Formula  System  Theory  Ru–O(carboxyl) Wiberg bond index  WBI of the Ru–O(hydroxide) bond  Lowest Wiberg index between ruthenium and an aqua ligand  Maximum ruthenium–water bond order (Wiberg)
aqueous-phase [Ru(C2H3O2)(OH)(H2O)4]  octahedral, singlet, ligand bound by 1 carboxyl O; ligand, in any protonation state: acetate  ωB97M-V/SMD//B3LYP-D4 with no outer waters  0.35  0.44  0.24  0.28